Q: What does PBEsol give for monoclinic BiAs3Se6 (P21/m, monoclinic)?
A: The hole mass (harmonic mean over directions) is 0.503 m_e.